Calculated properties

- B3 aluminum antimonide: WC calculated E_g 1.17 eV [observed: band gap = 1.63 eV (300 K)]
- Mg2PbSSe2 (space group Cmc21): optB88-vdW calculated E_g 2.15 eV
- Cd2SeTe (space group R3m): HSE06+D4+SOC calculated E_g 0.74 eV
- Ca5CdO6 (space group Cm), +0.75% uniaxial strain along [100]: PBE0+D4 calculated E_g 4.52 eV